Calculated properties

- Sr2PdSn2O8 [C2/m]: DFT-r2SCAN mean Bader charge on strontium atoms 1.66 e, mean Bader charge on palladium atoms 1.50 e, mean Bader charge on tin atoms 2.49 e, mean Bader charge on oxygen atoms -1.22 e
- LaNiRhSb₂ (lanthanum nickel rhodium antimonide) [P4/nmm, no. 129]: DFT-r2SCAN mean Bader charge on lanthanum atoms 1.56 e, mean Bader charge on nickel atoms -0.46 e, mean Bader charge on rhodium atoms -0.69 e, mean Bader charge on antimony atoms -0.20 e